am-InGaZnO4 with a surface OH concentration of 6.9 per nm², O atom (in Cl4HOSi2; bonded to H and Si; donating an H bond to O) of the adsorbed product of the step O-Si(SiCl3)Cl2* + H2O → O-Si(SiCl3)Cl(OH)* + HCl (earlier: Si2Cl6 binds at O-H and loses Cl as HCl; SiCl3 = trichlorosilyl), coverage 0.86 × 10¹⁴ cm⁻²; PBEsol ΔSCF on r2SCAN+rVV10 geometries (remark: not checked against measurements; one small patch, and a learned potential made the glass; the surface is metastable, as it has a lower form; the product may have lower forms); ΔBE(O 1s) vs. gas-phase H2O (reference O bonded to 2 H): -3.19 eV